Crystal & System & Functional & Remark & Result \\
\hline
4H-SiC & pair made of a boron atom occupying a silicon lattice site and a boron atom occupying a silicon lattice site (B(Si)–B(Si)), 4H polytype, charge -1, spin 1/2, on the hexagonal site of Si and the hexagonal site of Si, about C1 symmetry, nucleus: C with 1 B at 1.67 Å and 2 Si at 1.87 Å, with the most spin & r²SCAN on HSE06 geometries & in a test radical the isotropic part was over 25% off the all-electron value & ¹³C isotropic hyperfine parameter a_iso 117 MHz; ¹³C anisotropic hyperfine parameter b (A∥ = a + 2b) 54.2 MHz \\
diamond (C) & pair made of substitutional boron and a lattice vacancy (B(C)–V(C)), charge -1, spin 1, about C3v symmetry, nucleus: C with 4 C at 1.51 to 1.56 Å, 1.51 Å from the atom with the most spin, mean of 3 alike & PBEsol on HSE06 geometries & - & ¹³C isotropic hyperfine parameter a_iso -6.98 MHz; ¹³C anisotropic hyperfine parameter b (A∥ = a + 2b) 0.68 MHz; spin density integrated over the atom's Voronoi cell 0.000 electrons \\